Computed values

Within DFT (LDA), tetragonal silver tetrabromomercurate [I-4] is found to have a mean electron effective mass of 0.18 electron masses.
ScGaO3 [C2/c] was studied in DFT (r2SCAN), where its mean electron effective mass equals 0.52 electron masses.
monoclinic Hf$_{4}$TiSSe$_{9}$ [Cm] was studied in r²SCAN+D3(BJ) (remark: doubtful), where its mean electron effective mass equals 0.62 electron masses.
tetragonal CsTlSe$_{2}$ [I4/mcm] was studied in DFT-PBEsol, where its mean electron effective mass equals 0.35 electron masses.
Within DFT (LDA), monoclinic Mg$_{2}$ZnCd$_{3}$Se$_{4}$Te$_{2}$ [Cm] is found to have a mean electron effective mass of 0.11 electron masses.
orthorhombic WMoSeTe$_{3}$ [Pmn2$_{1}$] was studied in MVS, where its mean electron effective mass equals 0.66 electron masses.
Within r²SCAN+D4, monoclinic InSbS [C2/m] is found to have a mean electron effective mass of 0.20 electron masses.
triclinic C$_{7}$NH$_{3}$Se [P1] was studied in optB88-vdW (remark: doubtful), where its mean electron effective mass equals 0.47 electron masses.